Cu adatom defect in free-standing monolayer WS2 (2H phase) / rev-vdW-DF2 (remark: not checked against measurements) / formation energy when neutral (from fcc Cu) 2.47 eV
interstitial W inside the layer in free-standing monolayer 2H-WSe2 / HSE06 hybrid DFT (remark: the same atoms are lower as another defect; not checked against measurements) / formation energy when neutral (from bcc W) 5.69 eV / formation energy when neutral (W-rich) 5.69 eV / formation energy when neutral (Se-rich) 7.64 eV
substitutional Ge on the Mo site in freestanding 2H-MoS2 monolayer / rev-vdW-DF2 (remark: a lower bound, as the guest's own compounds aren't counted; not checked against measurements) / formation energy when neutral (Mo-rich, with Ge from diamond-structure Ge) 5.22 eV / formation energy when neutral (S-rich, with Ge from diamond-structure Ge) 2.55 eV
Se-substitutional In in freestanding ML InSe / rev-vdW-DF2 (remark: not checked against measurements) / formation energy when neutral (from solid In and solid Se) 2.59 eV / formation energy when neutral (In-rich) 1.70 eV / formation energy when neutral (Se-rich) 3.48 eV